Sc2HfIr2 (space group P-3m1), (11-20) surface, 8.9 Å film
functional: r²SCAN+SOC
DOS within ~0.2 eV of EF: 0.785 states/eV per atom

MoPd7Rh (space group Fmm2)
functional: MACE-MPA-0 (machine-learned potential)
volume per atom: 15.2 Å³/atom

MgAg2Cu (space group I-4m2), (1 0 0)-oriented surface, 9.8 Å thick film
functional: v2-sregTM
DOS within ~0.2 eV of EF: 0.366 states/eV per atom

Y2Pd4Ga3Ge (space group P-4m2), neutral point defect Vac_Pd (site 3 of 3), calculated in a cell of 30 atoms
functional: DFT (r2SCAN)
DOS within ~0.4 eV of EF: 0.488 states/eV per atom

Ta4W3 (space group R-3m), point defect Nb_Ta (next to 5 Ta and 3 W), site fraction 1/16
functional: DFT (r2SCAN)
substitution energy: -0.03 eV

CoNiGe (space group P-62m), (10-10) surface, 5.7 Å film
functional: r²SCAN+rVV10
DOS within ~0.2 eV of EF: 0.666 states/eV per atom
spin polarization near the Fermi level: -35.95 %
largest atomic spin magnetic moment: 1.702 μB

ordered CdSnP0.5As1.5 (space group C2)
functional: DFT (r2SCAN)
average distance d_avg from Sn to the 4 nearest atoms: 2.599 Å

YGa4 (space group Imma), (1 0 0)-oriented surface, 8.8 Å thick film
functional: DFT (r2SCAN)
remark: doubtful
DOS within ~0.2 eV of EF: 0.375 states/eV per atom